Simulation summary

crystal	system	method	remark	result
uncovered monoclinic HfO2 (-111)	ligand transfer O* + SO2Cl2 → O-SO2Cl* + Cl*, which hands Cl to a top Hf atom (originally bonded to 6 O), 1.31 nm² cell	r²SCAN+rVV10	the ligand ends on another atom	Cl-Hf distance in the product between the atoms that were meant to bond 4.94 Å; S-O distance of the newly formed bond in the product 1.52 Å
reduced-density amorphous InGaZnO4 (ρ = 5.24 g cm⁻³)	In atom (neighbours O at 2.11, 2.11, 2.17, 2.19 and 2.34 Å; H at 2.38 Å; nearest metal Ga at 2.84 Å; 2.38 Å from the defect) at interstitial H (charge 0; as H on metal; nearest metals Zn at 1.8 Å, In at 2.4 Å, Zn at 2.6 Å, In at 2.7 Å and Zn at 2.8 Å)	HSE06 on r²SCAN geometries	a learned potential made the glass; the structure isn't a minimum in HSE06; this form is never the stable one in HSE06	spin-up minus spin-down s-electron count in the atomic PAW sphere -0.002 electrons; α minus β p-electron population in the atom's PAW sphere 0.003 electrons; d spin density integrated over the atom's PAW sphere 0.006 electrons